Simulation summary

Ca2Mg3Pd2 (C2/m), +2% biaxial strain in the (001) plane, other dimensions held by r2SCAN => lowest zone-centre optic mode frequency (negative when imaginary) 73.21 cm^-1
Co2AgAl (P3m1, #156), -1% uniaxial strain along [1-100] by HSE06 => volume 14.3 Å³/atom
Cr2InB2 (Cmmm, #65), +4.5% uniaxial strain along [010] by SevenNet-l3i5 (machine-learned potential) => volume 11.6 Å³/atom
BaB2SiS6 (P1, #1) by MACE-MPA-0 (machine-learned potential) => volume 19.5 Å³/atom
LuH2S2Cl (P21/m, #11) by HSE06 => calculated E_gap 3.39 eV
RbLiS (P-6m2, #187), on the lattice of RbLiSe by PBEsol => calculated E_gap 2.11 eV
HgSb2 (P-3m1, #164) by AM05 => volume 27.6 Å³/atom
Ti4AgAl3 (I4/mmm, #139), on the lattice of Sc4AgAl3 by r2SCAN => mean distance to the closest neighbouring atom 2.933 Å, Ti-site bond length averaged over the 8 nearest neighbours 2.943 Å